DFT results

crystal & symmetry & method & remark & energy per atom referenced to the I$\bar{4}$ atomic arrangement [meV per atom] \\
\hline
ZnBeSiGeAs$_{4}$ & P1, #1 & HSE & - & -3.144 \\
BeLi$_{2}$SiTe$_{4}$ & P1, #1 & DFT-LDA & doubtful: it includes the strain energy of another functional's geometry & 131.7 \\